Computed values

formula	space group	method	mass per unit volume [g/cm³]	formation energy ΔE_cp relative to the most competing phases [meV per atom]	cohesive energy [eV atom⁻¹]
orthorhombic InAl3O6	Pca2_1, no. 29	DFT-r2SCAN	4.68	45	5.92